Calculated properties

Formula	Symmetry	System	Method	Remark	Result
Na4SnO3	Cc	-	HSE06	-	electronic contribution to the dielectric constant 3.34; optical index n 1.83; Δn 0.048; reflectance R (hν < Eg) 0.085; optical polarizability 13.8 Å³ per formula unit
ordered RuAs0.5P1.5	Pm, #6	-	r²SCAN	signs depend on the cell's orientation	electrooptic constant r11 -1.14 pm/V; electrooptic constant r21 -0.88 pm/V; electrooptic constant r33 -0.52 pm/V; electrooptic constant r31 -0.47 pm/V; electrooptic constant r62 -0.37 pm/V; electrooptic constant r13 -0.34 pm/V
HfTaO3N	P21, #4	for T = 300 K	r²SCAN	-	cutoff frequency for 50% of the phonon heat transport 72 1/cm; cutoff frequency for 90% of the phonon heat transport 199 1/cm
Ba2AlRuO6	R-3m, #166	for T = 600 K	r²SCAN	-	cubic-to-harmonic force ratio in percent at classical thermal displacements 21; four-phonon scattering as a percentage of all scattering of heat-carrying phonons 10; percentage contribution of tunneling to thermal conductivity 23
Mg3V2O8	R-3m, #166	-	r²SCAN	-	highest polar LO phonon frequency 950 1/cm
SrPtSi3	I4mm, #107	-	PBEsol + spin-orbit coupling	-	root-mean-square Fermi velocity 0.68 ×10⁶ m/s; Allen–Dynes logarithmically averaged phonon energy 22 meV; coupling-weighted RMS phonon energy 28 meV; λ⟨ω²⟩ 330 meV²; phonon energy at 50% of the integrated e-ph coupling strength λ 24 meV; highest phonon energy ħω_max 49 meV
Zn2Si2As3P	C2, #5	n-type carriers	r2SCAN + spin-orbit coupling	-	absolute Seebeck coefficient S(T = 900 K) at doping level N = 1e+18 cm⁻³ -649 μV/K; absolute Seebeck coefficient S(T = 900 K) at doping level N = 1e+19 cm⁻³ -452 μV/K; absolute Seebeck coefficient S(T = 900 K) at doping level N = 1e+20 cm⁻³ -261 μV/K; absolute Seebeck coefficient S(T = 900 K) at doping level N = 1e+21 cm⁻³ -116 μV/K
Cd2Zn2Te3Se	C2, #5	for T = 300 K	r2SCAN+rVV10	-	frequency at 50% cumulative lattice thermal conductivity for 100 nm grains 38 1/cm; frequency at 90% cumulative lattice thermal conductivity for 100 nm grains 96 1/cm